An O atom (bonded to 2 In, 1 Ga and 1 Zn; 3.12 Å from the defect) at an O vacancy holding one H (charge +1; as H on metal; the missing O was bonded to 1 In, 2 Ga and 1 Zn; nearest metals Zn at 2.0 Å, Ga at 2.2 Å, In at 2.3 Å, Zn at 3.3 Å and Ga at 3.4 Å) in amorphous InGaZnO4 was studied in LAK on r²SCAN geometries (remark: such values missed their lab check; a learned potential made the glass; includes a lasting rearrangement of the glass), where its ¹⁷O QCC (C_Q) equals 2.57 MHz.
CH3CH(CH3)NC(CH3)NC(CH2)CH3 adsorbed on Cu(111) was studied in optB88-vdW//rev-vdW-DF2 (remark: the same calculation in rev-vdW-DF2 missed its lab check), where its E_f [CH4(g)/NH3(g)/H2(g) reference] equals 6.71 eV.